Relaxed structures from a DFT study of S on P's site at the P core of the Lomer edge dislocation in GaP (F-43m)

They can include metastable forms and reference structures, such as a clean host or a free molecule. Learned potentials proposed many of the starting structures, and made any amorphous part.

The defect in the dipole's cell (Ga280P279S, charge -1), relaxed in r2SCAN:
560
Lattice="19.1433 -19.3605 -1.9294 19.1434 19.3605 1.9258 0 0 15.4207" pbc="T T T"
Ga 19.208 -17.294 -0.006
P 17.406 -15.859 -0.006
P 21.218 -15.911 -0.005
Ga 19.666 -11.771 -0.003
Ga 23.503 -11.796 -0.003
Ga 15.911 -11.687 0
Ga 12.147 -11.536 0.005
P 21.6 -10.383 -0.003
P 25.498 -10.442 -0.002
P 10.208 -10.277 0
P 14.076 -10.281 -0.001
P 17.821 -10.346 -0.002
Ga 8.299 -6.429 -0.001
Ga 12.118 -6.43 -0.001
Ga 15.867 -6.326 -0.003
Ga 19.585 -6.231 -0.005
Ga 23.45 -6.198 -0.001
Ga 27.386 -6.096 0.004
Ga 31.329 -6.103 0.001
P 10.209 -5.171 -0.002
P 6.466 -5.036 -0.002
P 13.952 -5.037 -0.003
P 17.648 -4.851 -0.004
P 21.456 -4.833 -0.006
P 25.35 -4.752 0.004
P 33.368 -4.773 -0.007
P 29.358 -4.62 0.015
Ga 8.998 -1.197 -0.002
Ga 11.418 -1.198 -0.001
Ga 5.335 -0.795 0
Ga 15.078 -0.796 -0.002
Ga 1.485 -0.716 0.001
Ga 18.928 -0.717 -0.001
Ga 22.81 -0.668 0.004
Ga 35.886 -0.669 0.004
Ga 26.762 -0.567 0.009
Ga 31.928 -0.578 0.016
P 18.9 -18.641 1.926
Ga 17.602 -14.505 1.926
Ga 21.416 -14.546 1.925
P 23.422 -13.192 1.925
P 19.561 -13.135 1.926
P 15.84 -13.009 1.926
Ga 10.208 -8.985 1.927
Ga 14.066 -8.987 1.926
Ga 17.823 -9.008 1.926
Ga 21.602 -8.994 1.925
Ga 25.49 -9.008 1.926
Ga 29.354 -9.014 1.926
P 8.276 -7.719 1.927
P 12.14 -7.721 1.926
P 15.943 -7.639 1.926
P 19.686 -7.596 1.925
P 23.531 -7.604 1.926
P 27.421 -7.542 1.927
Ga 10.209 -3.892 1.926
Ga 6.584 -3.728 1.925
Ga 13.833 -3.73 1.925
Ga 17.449 -3.494 1.924
Ga 21.262 -3.462 1.92
Ga 33.512 -3.373 1.919
Ga 25.215 -3.346 1.931
P 8.455 -2.437 1.925
P 11.963 -2.438 1.925
P 4.935 -2.134 1.928
P 15.483 -2.134 1.927
P 19.259 -2.068 1.927
P 23.102 -2.032 1.93
P 35.605 -2.037 1.929
Ga 7.873 1.834 1.925
Ga 12.541 1.834 1.925
Ga 3.913 2.017 1.925
Ga 16.5 2.015 1.923
Ga 20.344 2.067 1.92
Ga 24.122 2.127 1.924
Ga 34.571 2.131 1.931
Ga 27.624 2.625 1.892
P 10.207 2.993 1.925
P 6.01 3.338 1.926
P 14.404 3.336 1.925
P 18.338 3.449 1.924
P 22.147 3.501 1.923
P 32.944 3.742 1.925
P 25.683 3.807 1.899
Ga 8.273 7.43 1.927
Ga 12.143 7.429 1.926
Ga 16.056 7.563 1.925
Ga 19.892 7.59 1.925
Ga 23.64 7.689 1.924
Ga 27.412 7.829 1.927
P 10.208 8.899 1.927
P 14.062 8.915 1.926
P 17.959 8.974 1.925
P 21.73 9.023 1.924
P 25.483 9.083 1.925
Ga 23.694 13.037 1.924
Ga 16.12 13.15 1.922
Ga 19.975 13.132 1.923
P 18.105 14.527 1.922
P 21.913 14.51 1.924
Ga 29.401 -3.166 1.951
P 27.118 -1.874 1.96
P 31.633 -1.913 1.955
P 29.39 4.031 1.969
Ga 31.042 2.44 2.067
Ga 12.147 -11.536 3.848
Ga 18.301 15.9 3.848
Ga 19.207 -17.294 3.857
P 17.406 -15.859 3.857
P 21.217 -15.912 3.855
Ga 19.666 -11.771 3.854
Ga 23.503 -11.796 3.854
Ga 15.911 -11.687 3.852
P 21.6 -10.383 3.853
P 25.498 -10.442 3.853
P 10.208 -10.277 3.853
P 14.076 -10.28 3.853
P 17.821 -10.346 3.854
Ga 8.299 -6.429 3.854
Ga 12.118 -6.43 3.854
Ga 15.867 -6.325 3.854
Ga 19.585 -6.229 3.853
Ga 23.448 -6.198 3.853
Ga 27.384 -6.098 3.853
Ga 31.337 -6.105 3.852
P 10.209 -5.171 3.854
P 6.466 -5.035 3.855
P 13.952 -5.036 3.854
P 17.648 -4.849 3.854
P 21.456 -4.83 3.853
P 25.348 -4.755 3.853
P 33.371 -4.769 3.852
P 29.363 -4.632 3.853
Ga 9.002 -1.202 3.854
Ga 11.416 -1.204 3.854
Ga 5.361 -0.797 3.855
Ga 15.054 -0.798 3.854
Ga 1.548 -0.719 3.855
Ga 18.867 -0.721 3.854
Ga 22.658 -0.684 3.853
Ga 36.033 -0.68 3.852
Ga 26.494 -0.527 3.853
Ga 32.183 -0.501 3.852
P 7.45 0.516 3.855
P 12.966 0.516 3.854
P 3.574 0.67 3.855
P 16.842 0.669 3.854
P 20.658 0.723 3.854
P 24.422 0.768 3.853
P 34.275 0.774 3.852
P 30.592 1.072 3.851
S 27.634 1.431 3.853
Ga 10.207 4.461 3.854
Ga 6.164 4.722 3.855
Ga 14.25 4.721 3.854
Ga 18.14 4.814 3.854
Ga 21.95 4.858 3.853
Ga 25.635 5.094 3.853
Ga 33.052 5.055 3.852
Ga 29.345 5.33 3.852
P 8.254 5.983 3.855
P 12.161 5.982 3.854
P 16.135 6.167 3.854
P 19.994 6.226 3.854
P 23.7 6.37 3.853
P 27.416 6.548 3.853
P 31.284 6.538 3.852
Ga 14.074 10.348 3.854
Ga 17.961 10.363 3.853
Ga 21.734 10.36 3.853
Ga 25.494 10.376 3.853
P 16.034 11.75 3.853
P 23.617 11.723 3.852
P 12.145 11.814 3.855
P 19.872 11.767 3.853
Ga 22.112 15.868 3.851
P 20.303 17.292 3.855
Ga 31.04 2.441 5.637
P 27.118 -1.874 5.746
P 31.633 -1.912 5.75
P 29.388 4.031 5.736
P 18.809 -18.646 5.779
Ga 17.601 -14.506 5.782
Ga 21.413 -14.547 5.783
P 23.42 -13.192 5.782
P 19.559 -13.135 5.783
P 15.84 -13.008 5.782
Ga 10.209 -8.985 5.779
Ga 14.066 -8.988 5.78
Ga 17.822 -9.008 5.782
Ga 21.601 -8.994 5.781
Ga 25.49 -9.008 5.78
Ga 29.354 -9.013 5.78
P 8.277 -7.72 5.782
P 12.141 -7.72 5.781
P 15.943 -7.64 5.782
P 19.685 -7.596 5.782
P 23.53 -7.604 5.78
P 27.421 -7.542 5.778
Ga 10.209 -3.892 5.783
Ga 6.585 -3.729 5.784
Ga 13.833 -3.73 5.784
Ga 17.449 -3.494 5.783
Ga 21.262 -3.462 5.786
Ga 33.512 -3.373 5.786
Ga 25.214 -3.346 5.775
Ga 29.402 -3.165 5.754
P 8.455 -2.437 5.783
P 11.963 -2.438 5.784
P 4.935 -2.134 5.782
P 15.483 -2.134 5.781
P 19.259 -2.068 5.78
P 23.102 -2.032 5.776
P 35.604 -2.036 5.775
Ga 7.873 1.834 5.784
Ga 12.54 1.834 5.783
Ga 3.913 2.017 5.785
Ga 16.5 2.016 5.784
Ga 20.343 2.068 5.787
Ga 24.121 2.128 5.782
Ga 34.571 2.131 5.773
Ga 27.622 2.625 5.814
P 10.207 2.993 5.784
P 6.01 3.337 5.783
P 14.404 3.336 5.783
P 18.337 3.449 5.784
P 22.146 3.501 5.784
P 32.943 3.741 5.779
P 25.682 3.807 5.808
Ga 8.273 7.43 5.783
Ga 12.143 7.429 5.783
Ga 16.056 7.563 5.782
Ga 19.892 7.591 5.782
Ga 23.64 7.69 5.782
Ga 27.412 7.83 5.779
P 10.208 8.899 5.782
P 14.062 8.916 5.782
P 17.96 8.975 5.782
P 21.73 9.024 5.782
P 25.483 9.084 5.781
Ga 23.695 13.038 5.781
Ga 19.975 13.134 5.782
Ga 16.121 13.153 5.782
P 18.107 14.53 5.782
P 21.914 14.512 5.781
Ga 19.179 -17.302 7.708
P 17.374 -15.87 7.707
P 21.196 -15.918 7.708
Ga 19.664 -11.771 7.71
Ga 23.501 -11.796 7.709
Ga 15.909 -11.687 7.708
Ga 12.142 -11.541 7.699
P 21.598 -10.383 7.709
P 25.497 -10.442 7.708
P 10.21 -10.276 7.707
P 14.071 -10.284 7.706
P 17.82 -10.346 7.71
Ga 8.3 -6.43 7.71
Ga 12.118 -6.432 7.71
Ga 15.866 -6.327 7.711
Ga 19.585 -6.23 7.711
Ga 23.45 -6.197 7.706
Ga 27.386 -6.095 7.701
Ga 31.328 -6.102 7.704
P 10.209 -5.172 7.71
P 6.467 -5.036 7.712
P 13.951 -5.038 7.711
P 17.647 -4.852 7.711
P 21.456 -4.833 7.712
P 25.35 -4.752 7.702
P 33.368 -4.773 7.711
P 29.358 -4.619 7.69
Ga 8.998 -1.197 7.71
Ga 11.418 -1.198 7.71
Ga 5.335 -0.795 7.71
Ga 15.078 -0.796 7.709
Ga 1.485 -0.716 7.709
Ga 18.928 -0.717 7.708
Ga 22.81 -0.668 7.703
Ga 35.886 -0.668 7.7
Ga 26.762 -0.566 7.696
Ga 31.927 -0.578 7.689
P 7.435 0.514 7.71
P 12.98 0.514 7.709
P 3.536 0.667 7.71
P 16.878 0.666 7.708
P 20.746 0.716 7.707
P 24.631 0.791 7.704
P 34.064 0.787 7.698
P 28.232 1.284 7.681
P 30.476 1.29 7.675
Ga 10.207 4.461 7.712
Ga 6.162 4.722 7.712
Ga 14.251 4.721 7.711
Ga 18.142 4.814 7.712
Ga 21.953 4.857 7.712
Ga 25.623 5.111 7.728
Ga 33.05 5.064 7.691
Ga 29.357 5.301 7.657
P 8.253 5.983 7.711
P 12.162 5.982 7.711
P 16.137 6.167 7.711
P 19.996 6.225 7.712
P 23.692 6.38 7.72
P 27.429 6.534 7.697
P 31.279 6.536 7.696
Ga 14.074 10.349 7.71
Ga 17.961 10.363 7.711
Ga 21.735 10.36 7.71
Ga 25.494 10.376 7.709
P 16.035 11.75 7.711
P 23.618 11.723 7.709
P 12.145 11.814 7.709
P 19.873 11.767 7.71
Ga 18.301 15.901 7.714
Ga 22.112 15.867 7.711
P 20.303 17.292 7.707
P 18.799 -18.648 9.636
Ga 21.405 -14.551 9.636
Ga 17.589 -14.514 9.636
P 23.415 -13.194 9.636
P 19.55 -13.141 9.636
P 15.835 -13.01 9.636
Ga 10.209 -8.989 9.638
Ga 14.062 -8.994 9.637
Ga 17.822 -9.008 9.637
Ga 21.602 -8.993 9.635
Ga 25.491 -9.007 9.634
Ga 29.352 -9.013 9.634
P 8.279 -7.721 9.638
P 12.14 -7.722 9.637
P 15.939 -7.644 9.638
P 19.685 -7.597 9.638
P 23.531 -7.602 9.635
P 27.421 -7.54 9.631
Ga 10.208 -3.891 9.637
Ga 6.581 -3.725 9.638
Ga 13.835 -3.727 9.637
Ga 17.458 -3.491 9.636
Ga 21.278 -3.452 9.636
Ga 25.222 -3.359 9.634
Ga 33.487 -3.367 9.634
Ga 29.362 -3.207 9.631
P 8.454 -2.435 9.637
P 11.963 -2.436 9.638
P 4.926 -2.134 9.638
P 15.489 -2.134 9.636
P 19.273 -2.068 9.636
P 23.133 -2.029 9.633
P 35.569 -2.031 9.632
P 27.148 -1.917 9.629
P 31.561 -1.923 9.631
Ga 7.864 1.833 9.638
Ga 12.549 1.832 9.637
Ga 3.895 2.014 9.638
Ga 16.517 2.013 9.637
Ga 20.376 2.06 9.636
Ga 24.164 2.118 9.635
Ga 34.533 2.111 9.628
Ga 27.704 2.564 9.618
Ga 30.998 2.55 9.612
P 10.207 2.991 9.638
P 5.999 3.335 9.638
P 14.415 3.334 9.637
P 18.36 3.443 9.637
P 22.18 3.492 9.636
P 25.754 3.762 9.635
P 32.942 3.755 9.63
P 29.355 4.107 9.624
Ga 8.272 7.43 9.638
Ga 12.143 7.429 9.638
Ga 16.057 7.563 9.639
Ga 19.895 7.59 9.639
Ga 23.64 7.694 9.646
Ga 27.422 7.822 9.624
P 10.208 8.899 9.637
P 14.063 8.915 9.638
P 17.961 8.974 9.639
P 21.73 9.026 9.642
P 25.49 9.078 9.633
Ga 23.696 13.036 9.639
Ga 19.975 13.135 9.639
Ga 16.12 13.151 9.641
P 18.105 14.528 9.64
P 21.914 14.51 9.639
Ga 19.179 -17.302 11.565
P 17.374 -15.87 11.565
P 21.196 -15.918 11.563
Ga 19.664 -11.771 11.562
Ga 23.502 -11.795 11.562
Ga 15.909 -11.688 11.565
Ga 12.142 -11.542 11.575
P 21.599 -10.383 11.562
P 25.498 -10.44 11.562
P 10.21 -10.277 11.567
P 14.071 -10.285 11.567
P 17.819 -10.348 11.563
Ga 8.299 -6.429 11.565
Ga 12.118 -6.43 11.564
Ga 15.867 -6.325 11.563
Ga 19.589 -6.226 11.564
Ga 23.451 -6.198 11.563
Ga 27.383 -6.107 11.563
Ga 31.325 -6.11 11.563
P 10.209 -5.171 11.565
P 6.465 -5.035 11.565
P 13.952 -5.036 11.564
P 17.65 -4.85 11.563
P 21.462 -4.827 11.563
P 25.352 -4.758 11.563
P 33.355 -4.765 11.563
P 29.353 -4.639 11.563
Ga 8.998 -1.196 11.565
Ga 11.418 -1.197 11.565
Ga 5.33 -0.795 11.565
Ga 15.083 -0.796 11.564
Ga 1.477 -0.716 11.566
Ga 18.936 -0.717 11.564
Ga 22.822 -0.668 11.563
Ga 35.877 -0.671 11.562
Ga 26.781 -0.571 11.563
Ga 31.922 -0.576 11.563
P 7.432 0.513 11.565
P 12.983 0.513 11.564
P 3.529 0.665 11.566
P 16.884 0.665 11.564
P 20.758 0.713 11.564
P 24.647 0.786 11.564
P 34.054 0.784 11.562
P 28.23 1.294 11.563
P 30.472 1.291 11.563
Ga 10.207 4.46 11.565
Ga 6.158 4.72 11.565
Ga 14.256 4.719 11.564
Ga 18.152 4.81 11.564
Ga 21.967 4.851 11.564
Ga 25.659 5.078 11.563
Ga 33.042 5.068 11.562
Ga 29.352 5.342 11.563
P 8.251 5.982 11.565
P 12.163 5.98 11.565
P 16.143 6.164 11.564
P 20.008 6.22 11.564
P 23.72 6.357 11.563
P 27.421 6.553 11.563
P 31.284 6.551 11.562
Ga 14.071 10.35 11.564
Ga 17.96 10.363 11.566
Ga 21.732 10.366 11.565
Ga 25.501 10.369 11.564
P 16.033 11.749 11.568
P 23.622 11.718 11.565
P 12.141 11.816 11.562
P 19.869 11.77 11.566
Ga 18.281 15.909 11.564
Ga 22.101 15.872 11.564
P 20.285 17.293 11.563
P 18.809 -18.647 13.493
Ga 17.601 -14.506 13.49
Ga 21.414 -14.547 13.488
P 23.42 -13.192 13.489
P 19.559 -13.136 13.488
P 15.841 -13.009 13.491
Ga 10.209 -8.986 13.494
Ga 14.065 -8.989 13.492
Ga 17.822 -9.009 13.49
Ga 21.602 -8.994 13.49
Ga 25.491 -9.008 13.492
Ga 29.352 -9.014 13.491
P 8.277 -7.72 13.492
P 12.141 -7.721 13.492
P 15.943 -7.641 13.49
P 19.686 -7.598 13.489
P 23.532 -7.603 13.491
P 27.421 -7.54 13.495
Ga 10.208 -3.891 13.492
Ga 6.581 -3.725 13.492
Ga 13.835 -3.727 13.491
Ga 17.458 -3.491 13.491
Ga 21.278 -3.452 13.491
Ga 25.222 -3.36 13.493
Ga 33.487 -3.368 13.492
Ga 29.363 -3.207 13.495
P 8.454 -2.436 13.492
P 11.963 -2.436 13.492
P 4.926 -2.134 13.493
P 15.489 -2.134 13.492
P 19.273 -2.068 13.492
P 23.133 -2.029 13.494
P 35.569 -2.031 13.493
P 27.148 -1.917 13.497
P 31.561 -1.923 13.495
Ga 7.864 1.833 13.492
Ga 12.549 1.832 13.491
Ga 3.895 2.014 13.493
Ga 16.517 2.013 13.491
Ga 20.376 2.06 13.491
Ga 24.164 2.118 13.492
Ga 34.533 2.111 13.496
Ga 27.704 2.563 13.508
Ga 30.998 2.551 13.513
P 10.207 2.991 13.492
P 5.999 3.335 13.492
P 14.415 3.334 13.492
P 18.36 3.443 13.492
P 22.181 3.492 13.492
P 25.755 3.762 13.492
P 32.942 3.756 13.494
P 29.355 4.107 13.501
Ga 8.272 7.431 13.491
Ga 12.142 7.429 13.491
Ga 16.056 7.563 13.49
Ga 19.895 7.588 13.489
Ga 23.64 7.692 13.481
Ga 27.422 7.821 13.502
P 10.207 8.9 13.492
P 14.061 8.916 13.491
P 17.962 8.971 13.491
P 21.731 9.024 13.486
P 25.491 9.077 13.494
Ga 23.693 13.039 13.49
Ga 19.969 13.139 13.492
Ga 16.113 13.157 13.492
P 18.096 14.535 13.492
P 21.91 14.512 13.491
P 7.435 0.514 15.42
P 12.98 0.514 15.42
P 3.536 0.667 15.421
P 16.878 0.666 15.419
P 20.746 0.715 15.42
P 24.631 0.791 15.423
P 34.064 0.787 15.427
P 28.233 1.283 15.445
P 30.476 1.29 15.449
Ga 10.207 4.461 15.418
Ga 6.163 4.722 15.418
Ga 14.251 4.721 15.418
Ga 18.141 4.814 15.416
Ga 21.953 4.856 15.416
Ga 25.623 5.11 15.399
Ga 33.051 5.064 15.433
P 8.253 5.983 15.419
P 12.161 5.982 15.418
P 16.137 6.167 15.418
P 19.997 6.224 15.417
P 23.692 6.379 15.407
P 27.429 6.534 15.43
P 31.279 6.536 15.429
Ga 14.072 10.349 15.42
Ga 17.961 10.361 15.417
Ga 21.735 10.359 15.416
Ga 25.494 10.376 15.417
P 16.033 11.748 15.416
P 23.617 11.722 15.417
P 12.141 11.815 15.422
P 19.872 11.766 15.416
Ga 18.28 15.909 15.42
Ga 22.101 15.871 15.418
P 20.285 17.293 15.419
Ga 29.357 5.301 15.468
